Calculated properties

Task: estimate the r2SCAN+rVV10 result for the reaction P-O + CH3OH → P-OCH3 + H-O of one molecule with one P-O bond in Si₂₈B₆P₄O₇₅ model of BPSG with three B and two P for every 14 Si (at one 1.56 Å bond picked for a low transition state, with the attacked P bonded to 4 O, and the leaving O to 1 P and 1 Si at an angle of 147° to the bond, in the product) (remark: the glass is a bond-switching model).
Answer: atoms-in-molecules (AIM) charge on the P undergoing attack 3.77 e, Bader charge of the leaving oxygen -1.54 e, atoms-in-molecules (AIM) net charge of the molecule's oxygen -1.37 e and net atomic charge of the transferred H from Bader analysis 0.71 e